First-principles data

HSE06 run on an O vacancy near the interface of amorphous SiO2 on amorphous InGaZnO4, 0.1 Å into the amorphous SiO2 from interface 2, at a site bonded to 2 In + 1 Si (remark: one site in one model; a metastable level; a nearby site is lower; a lower state of another sort isn't counted; this method missed its lab check) finished: defect level (+2/+1) above EV of a-InGaZnO4 = 2.59 eV, Ec − E(+2/+1), amorphous InGaZnO4 = 0.03 eV, defect level (+2/+1) above EV of a-SiO2 = 3.74 eV, Ec − E(+2/+1), amorphous SiO2 = 3.73 eV
r2SCAN run on V_O near the a-Al2O3/a-InGaZnO4 interface, a-InGaZnO4 side of interface 1, d = 0.2 Å (remark: one site in one model; a metastable level in HSE06; the glass itself may hold the carrier; the same calculation in HSE06 missed its lab check) finished: defect level (+1/0) above EV of a-InGaZnO4 = 1.24 eV